| Compound | Symmetry | Case | Theory | Remark | Result |
|---|---|---|---|---|---|
| wurtzite AlN | P63mc | Re on Al's site, charge +4, atom: N with 1 Re at 1.83 Å and 3 Al at 2.07 to 2.08 Å, 1.8 Å from the defect | PBEsol ΔSCF on r2SCAN geometries | such values missed their lab check; less sure, as charge may have moved towards the hole | N 1s XPS chemical shift relative to the defect-free host 3.74 eV |
| bare, unpassivated (-111) surface of the monoclinic polymorph of HfO2 | - | N atom (bonded to 3 F, and to Hf of the surface) of intact adsorbed NF3, coverage 0.76 per nm² | r2SCAN ΔSCF on r2SCAN+rVV10 geometries | not checked against measurements; at best metastable, as a reacted form is lower; less sure, as electrons probably drifted into a level that the hole pulls down | N 1s binding energy shift relative to N bonded to 3 F in gas-phase NF3 -1.46 eV; N 1s final-state shift (screening part only) vs. N bonded to 3 F in NF3(g) -2.51 eV |
| beta-Si3N4 | - | complex of a Hf substitutional on Si and a Hf substitutional on Si (Hf_Si–Hf_Si), charge -2, atom: N with 1 Si at 1.63 Å and 2 Hf at 1.99 to 2.00 Å, 2.0 Å from the defect | PBEsol ΔSCF on r2SCAN geometries | such values missed their lab check | nitrogen 1s core-electron binding energy minus its value at the same site in the defect-free lattice -2.80 eV; N 1s core-level binding energy shift relative to the average over N sites in the perfect crystal -2.71 eV |
| Al0.25Ga0.75N grown pseudomorphically on GaN(0001) | - | N atom (bonded to 4 Ga at 1.91 to 1.99 Å; 2.3 Å from the defect's centre; 3.6 Å into the GaN from the interface at the N face (000-1) of GaN) at interstitial H (charge -1; 2.3 Å into the GaN from the interface at the N face (000-1) of GaN) in a stack | r2SCAN ΔSCF on HSE06 geometries | atoms' shifts narrowly missed their lab check; one small model of the interface; the alloy is an ordered stand-in | ΔBE (N 1s, same atom, with defect minus without) -0.59 eV |
| Ru(0001), with a quarter layer of O in hcp hollows (2×2) | - | N atom (bonded to O and Co) of intact adsorbed Co(CO)3(NO), coverage 0.99 per nm² | r2SCAN ΔSCF on r2SCAN+rVV10 geometries | not checked against measurements | N 1s BE shift (adsorbate-free surface WF added, ref. N bound to O and Co in Co(CO)3(NO) gas) -2.93 eV; initial-state part of the N 1s shift (relative to N bonded to O and Co in gaseous Co(CO)3(NO), after adding the adsorbate-free surface's work function) 0.26 eV; final-state (screening) part of the N 1s shift (relative to N bonded to O and Co in gaseous Co(CO)3(NO), after adding the adsorbate-free surface's work function) -3.19 eV |
| hydroxylated α-cristobalite SiO2(101) (single silanols, 4.9 OH/nm²) | - | N atom (in C7H17HfN2O2; bonded to 2 C and Hf; one of 2 alike) of the adsorbed product of the step O-Hf(NEtMe)3* + HCOOH → O-Hf(NEtMe)2(O2CH)* + HNEtMe (earlier: Hf(NEtMe)4 binds at O-H and loses NEtMe as HNEtMe), coverage 0.61 per nm² | HSE06 ΔSCF on r2SCAN+rVV10 geometries | not checked against measurements; the product may have lower forms | N 1s CLS (reference: N bound to 2 C and 1 Hf in gas-phase TEMAHf) 0.52 eV |
| clean α-Al2O3(0001) surface | - | N atom (in NH2; bonded to 2 H, and to Al of the surface) of the adsorbed product of the step NH3 → NH2* + H* (NH3 dissociates at a bond to H), coverage 0.73 per nm² | HSE06 ΔSCF on r2SCAN+rVV10 geometries | not checked against measurements; the product may have lower forms | N 1s binding energy shift relative to N bonded to 3 H in gas-phase NH3 -3.19 eV |
| sinoite (Si2N2O) | - | complex of an Al substitutional on Si and a F substitutional on O (Al_Si–F_O), charge 0, atom: N with 2 Si at 1.69 Å and 1 Al at 1.79 Å, 1.8 Å from the defect | PBEsol ΔSCF on r2SCAN geometries | such values missed their lab check | N 1s XPS chemical shift relative to the defect-free host -0.70 eV |
| TiN(111) with a complete NH monolayer at the would-be N positions | - | N atom (in C4H12NSi; bonded to 2 C and Si) of the adsorbed product of the step N-H* + SiH2(NEt2)2 → N-SiH2(NEt2)* + HNEt2, coverage 1.08 per nm² | r2SCAN ΔSCF on r2SCAN+rVV10 geometries | not checked against measurements; an idealized termination; the product may have lower forms; the hole is probably overscreened in this small cell | core-level N 1s binding-energy shift (relative to N bonded to 2 C and Si in gaseous SiH2(NEt2)2, after adding the adsorbate-free surface's work function) -1.71 eV; final-state (screening) part of the N 1s shift (relative to N bonded to 2 C and Si in gaseous SiH2(NEt2)2, after adding the adsorbate-free surface's work function) -1.27 eV |
| SiO2/GaN system (polar GaN orientations) | - | N atom (bonded to 1 Si at 1.77 Å and 3 Ga at 1.98 to 2.04 Å; bonded to the added Si; 1.4 Å into the GaN from the interface at the Ga face (0001) of GaN) at a Ga dangling bond (backed by three N) with Si in place of the Ga (charge +1; spin moment 1 μB; 0.8 Å into the GaN from the interface at the Ga face (0001) of GaN) in a stack | r2SCAN ΔSCF on HSE06 geometries | atoms' shifts narrowly missed their lab check; one small model of the interface; the mean of any spin-split line | ΔBE (N 1s, same atom, with defect minus without) 1.02 eV |